DFT results

formula  symmetry  method  result
PtBa2As2  C2/m, monoclinic  r2SCAN+rVV10  C11 94.1 GPa; C12 31.1 GPa; C13 37.7 GPa; C22 100 GPa; C23 38.4 GPa; C33 84.6 GPa
In4ScY5  P4/mmm, tetragonal  r²SCAN  ΔEf -0.49 eV per atom
Sn6V6Nb  P6/mmm, hexagonal  r²SCAN  DOS at the Fermi level (SOC included) 0.41 per eV per atom
In4Zn2Sc3  C2/m, monoclinic  r²SCAN  optical reflectivity R at 450 nm 48 %; optical reflectivity R at 550 nm 50 %; optical reflectivity R at 633 nm 52 %; optical reflectivity R at 650 nm 52 %
NpMgSr2S5  Cmc21, orthorhombic  HSE  calculated Eg 2.51 eV
GaAg2TlTe4  I-4, tetragonal  r2SCAN+rVV10  Bader partial charge averaged over Tl sites 0.46 e; Bader partial charge averaged over Ag sites 0.14 e; Bader partial charge averaged over Ga sites 0.71 e; Bader partial charge averaged over Te sites -0.36 e
Cs2AgScCl6  Fm-3m  r2SCAN+rVV10  Cs 5p orbital occupancy per atom 6.0; barycentre of the filled part of the Cs 5p band referenced to the valence band edge Ev -6.63 eV; Ag 4d orbital occupancy per atom 9.9; barycentre of the filled part of the Ag 4d band referenced to the valence band edge Ev -1.50 eV; Sc 3d orbital occupancy per atom 1.5; Cl 3p orbital occupancy per atom 5.6
Nb5Pd  Cmmm  r²SCAN  bulk modulus B 185 GPa
AlAuCa  P21/m, monoclinic  r²SCAN  DOS at the Fermi level (SOC included) 0.48 per eV per atom
Nb3ZrS6  P6322, hexagonal  r²SCAN  ΔEf -1.47 eV per atom
Na3Ho2SbSe6  C2/m  r2SCAN+rVV10  me* (DOS) 1.6 m_0; electron effective density of states (Nc) at 300 K 5.1e+19 cm^-3; energy separation between the two lowest conduction bands 0.07 eV; hole mass 1.1 m_0; mh* (DOS) 3.3 m_0; effective DOS Nv (T = 300 K) 1.5e+20 cm^-3
Sm2InGe2  P4/mbm  r²SCAN  worst-axis resistivity scaling figure of merit ρ0 × λ 27.1 ×10⁻¹⁶ Ω m²